* trigonal F6 Rb2 Ti1 in P-3m1: r2SCAN density 3.83 g/cm^3, formation energy with respect to competing phases -56 meV atom⁻¹, atomisation energy per atom 4.80 eV atom⁻¹ [observed: density 3.6 g/cm³]